hexagonal SrNiCuSi (P-6m2), (11-20) slab, film thickness 8.1 Å | PBEsol | surface energy γ 1.3 J m⁻²
YScPd2 (P4/mmm), (110) surface, 7.1 Å film | r2SCAN | surface energy γ 1.1 J m⁻²
Sc3SnO (P4/mbm), (100) surface, 12.3 Å film | PBEsol | surface energy γ 1.4 J m⁻²
tetragonal Ag3CuAl2 (P4mm), (1 1 0) slab, film thickness 6.4 Å | PBEsol | surface energy γ 1.1 J m⁻²
hexagonal Mg4PtPdGe2 (P-6m2), (11-20) slab, film thickness 10.9 Å | HSE06 (remark: doubtful: it includes the strain energy of another functional's geometry) | surface energy γ 1.0 J m⁻²
V10Co (C2/m), (100) surface, 10.4 Å film | r2SCAN | surface energy γ 3.1 J m⁻²
SrAgBi (F-43m), (110) surface, 10.0 Å film | PET-MAD-S 1.6 (machine-learned potential) | surface energy γ 0.6 J m⁻²
tetragonal lanthanum platinum borocarbide (I4/mmm), (1 0 0) slab, film thickness 7.7 Å | HSE06 (remark: doubtful: it includes the strain energy of another functional's geometry) | surface energy γ 1.8 J m⁻²
monoclinic Fe6Ga2Al (C2/m), (1 0 0) slab, film thickness 3.9 Å | r2SCAN+rVV10 (remark: doubtful: it includes the strain energy of another functional's geometry) | surface energy γ 2.2 J m⁻²
orthorhombic RhPtPd2Ga2 (Pmc2_1), (1 1 0) slab, film thickness 10.8 Å | r2SCAN | surface energy γ 1.8 J m⁻²
orthorhombic MgZn2S3 (Cmc2_1), (1 0 0) slab, film thickness 17.4 Å | PBEsol | surface energy γ 0.5 J m⁻²
cubic BaBi3 (Pm-3m), (1 1 1) slab, film thickness 5.8 Å | PET-OMat-S (machine-learned potential) | surface energy γ 0.2 J m⁻²
MnCo2 (Cmcm), (001) surface, 7.8 Å film | PBEsol (remark: doubtful) | surface energy γ 3.1 J m⁻²
tetragonal TiRuAgAl (I-4m2), (1 0 0) slab, film thickness 3.7 Å | PET-OMAD-S (machine-learned potential) | surface energy γ 1.7 J m⁻²
BaAu2ZnIn (I-4m2), (100) surface, 6.7 Å film | PBEsol | surface energy γ 0.8 J m⁻²
orthorhombic V3AsN (Cmcm), (1 1 0) slab, film thickness 8.8 Å | r2SCAN+D3(BJ)-ATM | surface energy γ 2.2 J m⁻²
rhombohedral Zr2AlC (R-3m), (11-20) slab, film thickness 4.9 Å | MACE-MPA-0 (machine-learned potential) | surface energy γ 2.1 J m⁻²
orthorhombic Rh3In (Pmmn), (1 0 0) slab, film thickness 9.0 Å | r2SCAN+D3(BJ) | surface energy γ 2.0 J m⁻²
CsLaTe2 (R-3m), (11-20) surface, 11.7 Å film | PBEsol | surface energy γ 0.5 J m⁻²
tetragonal NiCu4Al5 (P4/mmm), (1 0 1) slab, film thickness 11.6 Å | r2SCAN+rVV10 | surface energy γ 1.8 J m⁻²
hexagonal MnFe2Ni (P-6m2), (11-20) slab, film thickness 7.3 Å | PBEsol (remark: doubtful) | surface energy γ 3.2 J m⁻²
tetragonal KCdAs (P4/nmm), (1 0 0) slab, film thickness 4.5 Å | PET-OMat-S (machine-learned potential) | surface energy γ 0.3 J m⁻²
NiHfAs2 (P4/nmm), (100) surface, 5.7 Å film | LDA | surface energy γ 1.6 J m⁻²
tetragonal ordered Ba0.5Sr0.5 (I4_1/amd), (0 0 1) slab, film thickness 9.6 Å | HSE06 (remark: doubtful: it includes the strain energy of another functional's geometry) | surface energy γ 0.3 J m⁻²